Computed values

At the PBE level, AlGaN2 (space group Pca21) (2 + 2 superlattice) shows a volume of 11.2 Å^3/atom.

At the Stillinger-Weber (force field) level, ordered CdTe0.25S0.25Se0.5 (space group No. 156) (2/2 superlattice) shows a volume of 28.4 Å^3/atom.

According to PBE, B<sub>2</sub>NP (space group R3m) has a volume of 8.9 Å^3/atom.

According to SevenNet-0 (machine-learned potential), Zn<sub>2</sub>C<sub>2</sub>Co<sub>3</sub>Ni<sub>3</sub> (space group R-3m) ((2+2) SL) has a volume of 10.6 Å^3/atom.

According to r2SCAN, YTaSiGe (space group Pmc2<sub>1</sub>) ((1+1) SL) has a volume of 18.3 Å^3/atom.

According to MACE-MPA-0 (machine-learned potential), Cu2TaNbO6 (space group R-3) (1 + 1 superlattice) has a volume of 11.5 Å^3/atom.

According to MACE-MPA-0 (machine-learned potential), SbAlNAs (space group P3m1) has a volume of 20.4 Å^3/atom.

According to PBEsol, CdHgSTe (space group Pmm2) has a volume of 29.6 Å^3/atom.